Simulation summary

According to HSE06 on r2SCAN geometries, an O atom (bonded to 1 In, 1 Ga and 2 Zn; 3.52 Å from the defect) at an O vacancy (charge 0; the missing O was bonded to 2 In and 1 Zn; nearest metals Zn at 1.7 Å, In at 1.8 Å, In at 2.2 Å, Zn at 2.7 Å and Zn at 3.1 Å) in amorphous InGaZnO4 (remark: such values missed their lab check; a learned potential made the glass) has a quadrupole coupling C_Q of ¹⁷O of -3.01 MHz. At the DFT-r2SCAN level, an O atom (bonded to 4 Zn; 3.66 Å from the defect) at an O vacancy holding one H (charge -1; as H on metal; the missing O was bonded to 4 Zn; nearest metals Zn at 1.4 Å, Zn at 1.6 Å, Zn at 1.8 Å, Zn at 2.2 Å and Zn at 3.6 Å) in amorphous ternary oxide containing gallium and zinc in a mole ratio of 1 to 5 (remark: such values missed their lab check; a learned potential made the glass; metals trap two of the electrons, and in HSE06 such forms are almost never as stable as charge +1) shows a quadrupole coupling C_Q of ¹⁷O of -3.04 MHz and a field-gradient asymmetry η of 0.17. At the LAK on r2SCAN geometries level, an O atom (bonded to 4 In; 3.68 Å from the defect) at interstitial H (charge +1; as a hydroxyl; nearest metals In at 2.5 Å, In at 2.5 Å, In at 2.6 Å, In at 2.7 Å and In at 2.8 Å) in In2O3 (amorphous) (remark: such values missed their lab check; a learned potential made the glass) shows a quadrupole coupling C_Q of ¹⁷O of -2.06 MHz. At the LAK on r2SCAN geometries level, an O atom (bonded to 1 In and 3 Zn; 2.67 Å from the defect) at an O vacancy (charge +2; the missing O was bonded to 1 In and 3 Zn; nearest metals Zn at 2.2 Å, Zn at 2.6 Å, In at 2.7 Å, Zn at 2.7 Å and Zn at 3.3 Å) in amorphous In-Ga-Zn-O (In:Ga:Zn = 3:1:1) (remark: such values missed their lab check; a learned potential made the glass) shows a quadrupole coupling C_Q of ¹⁷O of 2.09 MHz. At the HSE06 on r2SCAN geometries level, an O atom (bonded to 2 In, 1 Ga and 1 Zn at 1.90 to 2.25 Å) in amorphous In-Ga-Zn-O (In:Ga:Zn = 2:1:1) (melt-quench model no. 6, without defects) (remark: such values missed their lab check; a learned potential made the glass) shows a quadrupole coupling C_Q of ¹⁷O of -2.71 MHz. At the DFT-r2SCAN level, an O atom (bonded to 2 Ga and 2 Zn; to 1 In and 2 Zn without the defect; 2.82 Å from the defect) at interstitial H (charge -1; as H on metal; nearest metals In at 1.8 Å, Zn at 2.2 Å, Zn at 2.9 Å, Zn at 2.9 Å and Ga at 3.1 Å) in amorphous In-Ga-Zn-O (In:Ga:Zn = 1:3:2) (remark: such values missed their lab check; a learned potential made the glass; usually not the lowest form at this charge; includes a lasting rearrangement of the glass) shows a quadrupole coupling C_Q of ¹⁷O of -2.61 MHz and a field-gradient asymmetry η of 0.48. According to DFT-r2SCAN, an O atom (neighbours Ga at 1.90 Å (which has 3 O), Ga at 1.90 Å (5 O), Ga at 1.91 Å (4 O); H at 2.21 Å; 1.67 Å from the defect) at an O vacancy holding one H (charge -1; as H on metal; the missing O was bonded to 3 Ga; nearest metals Ga at 1.8 Å, Ga at 1.9 Å, Ga at 2.3 Å, Zn at 3.1 Å and Zn at 3.2 Å) in amorphous ternary oxide containing gallium and zinc in a mole ratio of 1 to 1 (remark: such values missed their lab check; a learned potential made the glass; metals trap two of the electrons, and in HSE06 such forms are almost never as stable as charge +1) has a quadrupole coupling C_Q of ¹⁷O of 4.49 MHz and a field-gradient asymmetry η of 0.80. At the DFT-r2SCAN level, an O atom (bonded to 1 In and 2 Ga at 1.84 to 2.18 Å) in amorphous In-Ga-Zn oxide (In:Ga:Zn = 3:1:2) (defect-free, quenched sample 3) (remark: such values missed their lab check; a learned potential made the glass) shows a quadrupole coupling C_Q of ¹⁷O of 5.01 MHz and a field-gradient asymmetry η of 0.62.